Calculated properties

We ran r2SCAN on V₁₅IrB₁₆ in Pmm2 and found that its net spin moment is 0.00 Bohr magnetons per atom.
We ran r2SCAN on Sr5Bi3 in P63/mcm and found that its mass density is 5.72 g/cm^3, its crystal binding energy relative to isolated atoms is 3.06 eV atom⁻¹ and its DOS at the Fermi level is 0.059 per eV per atom. In experiments on it, the density is 5.77 g/cm³ (Mn5Si3 type, X-ray diffraction).
We ran HSE06 on KAlSi₂S₆ in I4/mcm and found that its calculated electronic band gap is 4.38 eV.
We ran r2SCAN+rVV10 on K₄Hg₂PoSe in R3̄m and found that its E_f is -0.87 eV atom⁻¹.
When Ba₃₁YO₃₁N in C2/m is calculated with PBEsol, the shear elastic modulus is 36 GPa and the Young's modulus E is 94 GPa.
We ran r2SCAN+U on iron(III) tantalate in I4₁md and found that its mean atomic volume is 11.1 Å³/atom.
When calcium pyroarsenate in C2 is calculated with r2SCAN, the mean atomic volume is 14.4 Å³/atom.
We ran r2SCAN on LaZr₄SbN₂ in Cmcm and found that its bulk modulus K is 120 GPa.
We ran r2SCAN on Zn₂GaF₇ in P1̄ and found that its bulk modulus K is 82 GPa.
We ran r2SCAN on Al3RuO6 in P2 and found that its net spin moment is 0.00 Bohr magnetons per atom.
When the (011) face of CdPd₇BrF₁₅ in P1 is calculated with r2SCAN, the surface energy is 0.63 J m-2.
When the (0001) surface of HgNb8P4Se8 in P-6m2 is calculated with r2SCAN+rVV10, the surface energy is 0.19 J m-2.
We ran r2SCAN on Ba₇Ir₂O₁₃ in P1̄ and found that its E(lowest non-FM order) − E(FM) is -24 meV per magnetic atom.
We ran r2SCAN on MgPtCl₄ in Cmmm and found that its mean atomic volume is 26.5 Å³/atom.
We ran r2SCAN on Zn2PN3 in Cmc21 and found that its mean atomic volume is 10.4 Å³/atom.
We ran r2SCAN on TiIr₄Zn₃ in Im3̄m and found that its mass density is 15.26 g/cm^3, its E_compound − E_competing phases is 69 meV atom⁻¹, its crystal binding energy relative to isolated atoms is 5.18 eV atom⁻¹ and its DOS at the Fermi level is 0.28 per eV per atom.
We ran r2SCAN+rVV10 on Ca₃Cd₂O₅ in Immm and found that its mass density is 5.31 g/cm^3, its E_compound − E_competing phases is 2 meV atom⁻¹ and its crystal binding energy relative to isolated atoms is 4.86 eV atom⁻¹.
We ran r2SCAN+rVV10 on K₂Zn₃Se₄ in P4̄m2 and found that its shear elastic modulus is 22 GPa and its Young's modulus E is 57 GPa.
We ran r2SCAN+U+rVV10 on Cu3O2(O2) in P21/c and found that its shear elastic modulus is 54 GPa and its Young's modulus E is 145 GPa.
We ran r2SCAN on the (010) face of Sr₂CdWO₆ in P2₁/c and found that its ionization potential is 6.15 eV.
We ran the study of doping limits (r2SCAN, against HSE06's band edges) on rhombohedral potassium niobate in R3m and found that its p-type Fermi-level pinning energy above the valence-band maximum is 1.16 eV and its n-type Fermi-level limit below EC is -0.81 eV.
When La3CuSnS7 in P63 is calculated with r2SCAN, the mass density is 4.81 g/cm^3, the E_compound − E_competing phases is -34 meV atom⁻¹ and the crystal binding energy relative to isolated atoms is 5.08 eV atom⁻¹. Experiment gives La3CuSnS7 (P63) a density of 4.922 g/cm³ (hexagonal, calculated from X-ray cell).
We ran HSE06 on yttrium lithium fluoride in Ia3̄d and found that its calculated minimum direct band gap is 8.97 eV. As measured, LiYF4 (I41/a) has a band gap of 10.48 eV.
We ran r2SCAN+rVV10 on MgCd3Te4 in Amm2 and found that its shear elastic modulus is 13 GPa and its Young's modulus E is 36 GPa.